Compound, Case, Functional, Heat of formation [eV per atom]
TiPtS3Se, ultrathin sheet, DFT-LDA, -0.85